Calculated properties

Al4Pt3IrSr2 in C222, Zn substitutional on Pt (4-fold site), 1 in 9
functional: HSE06
near-Fermi-level density of states (DOS, window half-width ≈ 0.4 eV): 0.394 states/eV per atom

TiPt9Pd2 in P4/mmm, neutral Ti-on-Pt antisite (site 1 of 4), 24-atom cell, from the pure elements
functional: r²SCAN
E_form: -1.04 eV

MnCo5 in P4/mmm, (101) surface, 11.9 Å film
functional: SevenNet-0 (machine-learned potential)
specific surface energy: 2.31 J/m2

(11-20)-oriented Au2Sb surface in P63/mmc, 6.2 Å film
functional: PET-OMAD-S (machine-learned potential)
specific surface energy: 0.88 J/m2

wurtzite-stannite Cu2MgSiS4, Nb substitutional on Cu, 1 in 8
functional: HSE06
lattice constant a: 7.522 Å
lattice parameter b: 6.509 Å
length of lattice vector c: 6.311 Å
mean dopant–neighbour distance over the 4 closest atoms: 2.519 Å
relative variation of the volume per atom: 1.782 %

BiSb2Te4 in R-3m
functional: BEEF-vdW
formation energy per atom: -0.09 eV per atom

Sn3Ge4S3Te4 in Cm
functional: HSE06
theoretical largest energy gap near the Fermi level: 0.648 eV
theoretical E_gap (HOMO-LUMO): 0.648 eV

TiTa3C4 in I4/mmm, Hf substitutional on Ti, 1 in 4
functional: r²SCAN
near-Fermi-level density of states (DOS, window half-width ≈ 0.4 eV): 0.295 states/eV per atom

Cd2CaTeO6 in R3
functional: PBEsol
average high-frequency dielectric constant: 4.331
long-wavelength index of refraction (isotropic average): 2.081

AuNi2La2 in Cmmm, Ba substitutional on La, 12.5% Ba
functional: HSE06
near-Fermi-level density of states (DOS, window half-width ≈ 0.4 eV): 0.551 states/eV per atom

(10-10)-oriented SnPtMg surface in P-62m, 10.7 Å film
functional: r²SCAN+D3(BJ)
specific surface energy: 1.46 J/m2

LiO in P-6m2, neutral Li vacancy (site 1 of 2), 48-atom cell, O-rich
functional: SevenNet-0 (machine-learned potential)
E_form: -0.19 eV

X1-Lu2SiO5, Zn substitutional on Si, 1 in 4
functional: r²SCAN
lattice constant a: 9.113 Å
lattice parameter b: 6.704 Å
length of lattice vector c: 6.595 Å
mean dopant–neighbour distance over the 4 closest atoms: 1.886 Å
relative variation of the volume per atom: 2.025 %

(11-20)-oriented CdScCsCl6 surface in P312, 13.3 Å film
functional: HSE06
ionization potential: 8.23 eV

SnLi2I4 in C2/m
functional: HSEsol
theoretical band gap Eg: 2.42 eV

HfRuPtSi2 in I-4m2, Co substituting for Pt, 1 in 5
functional: vdW-DF3-opt1
near-Fermi-level density of states (DOS, window half-width ≈ 0.4 eV): 0.385 states/eV per atom

(11-20)-oriented ordered Cd0.75Hg0.25S0.5Te0.5 surface in P3m1, 8.7 Å film
functional: r²SCAN+D3(BJ)
ionization potential: 5.65 eV

ordered Sn0.8Ge0.2S0.2Se1.8 in Cm
functional: optPBE-vdW
theoretical Eg (direct): 0.522 eV

W3Ta in P4/mmm, Zr substitutional on Ta, 1 in 8
functional: r²SCAN
lattice constant a: 4.526 Å
length of lattice vector c: 3.200 Å
mean dopant–neighbour distance over the 8 closest atoms: 2.796 Å
relative variation of the volume per atom: 0.485 %

Co4Pt in I4/m, (110) surface, 12.0 Å film
functional: r²SCAN
electron work function: 4.15 eV

KHS in R3m
functional: DD-RSH-CAM
theoretical largest energy gap near the Fermi level: 6.248 eV
theoretical E_gap (HOMO-LUMO): 6.248 eV

ZrRu2Sn in Fm-3m, In substituting for Sn, 1 in 8
functional: SevenNet-l3i5 (machine-learned potential)
ΔE_sub: 0.36 eV

chalcopyrite ZnGeP2 in I-42d, Ni substituting for Zn, 1 in 8
functional: DSH
remark: doubtful
theoretical largest energy gap near the Fermi level: 0.661 eV
theoretical E_gap (HOMO-LUMO): 0.000 eV
net μ_spin per cell: 2 μB
highest spin moment of any atom: 1.341 μB
lab value: undoped ZnGeP2 (chalcopyrite, I-42d): band gap = 2.2 eV (298 K)

VW3Cr4 in P4/mmm, (110) surface, 6.3 Å film
functional: r²SCAN
average distance from each atom to its closest neighbor: 2.517 Å
film thickness (nucleus to nucleus): 4.210 Å
shortest interatomic contact: 2.471 Å

(010)-oriented LaO2 surface in Amm2, 3.7 Å film
functional: TM
ionization potential: 3.75 eV

CdSrAsI in R-3m
functional: rVV10
incompressibility: 26 GPa

(11-20)-oriented BiMgO3 surface in R-3, 5.6 Å film
functional: r²SCAN
theoretical band gap Eg: 1.72 eV

Pd2IrMg6 in P-3m1
functional: PBEsol
V/N: 17.0 A^3/atom

La2IrPd in Amm2, (010) surface, 5.9 Å film
functional: optB88-vdW
remark: doubtful: it includes the strain energy of another functional's geometry
specific surface energy: 1.50 J/m2

ZnCuAuRh in F-43m
functional: r²SCAN
lattice constant a: 6.047 Å

IrMoZrHf in F-43m, neutral antisite Mo on the Hf sublattice, 32-atom cell, from the pure elements
functional: r²SCAN+SOC
remark: doubtful: it includes the strain energy of another functional's geometry
E_form: 0.75 eV

CaY2Au2AgIn3 in Imm2
functional: LDA
remark: doubtful: it includes the strain energy of another functional's geometry
formation energy per atom: -0.71 eV per atom